r2SCAN gives Bi4Se4IBr3 (Pm) (remark: doubtful: the cell and its end members may not have kept one structure) an energy of mixing ΔE_mix (reference states: BiSeI and BiSeBr, both in space group Pnma) of 3.317 meV atom⁻¹. r2SCAN gives Bi2Se2IBr (Pmn21) (remark: doubtful: the cell and its end members may not have kept one structure) an energy of mixing ΔE_mix (reference states: BiSeI and BiSeBr, both in space group Pnma) of 4.228 meV atom⁻¹.